Within PET-MAD-S 1.6 (machine-learned potential), LuRuIn$_5$ (P4/mmm, #123) (remark: without LO-TO splitting) is found to have a highest optical phonon frequency at Γ of 203 cm^-1.
Pb$_2$Zn$_2$S$_3$Se (P3m1, #156) was studied in hybrid DFT (HSE06) (remark: without LO-TO splitting), where its highest optical phonon frequency at Γ equals 308 cm^-1.
Within PET-MAD-S 1.6 (machine-learned potential), BaSrCu2 (P4/mmm) (remark: without LO-TO splitting) is found to have a highest optical phonon frequency at Γ of 125 cm^-1.
TiGe2O6 (P-31m) was studied in rigid-ion Morse (force field) (remark: without LO-TO splitting), where its highest optical phonon frequency at Γ equals 893 cm^-1.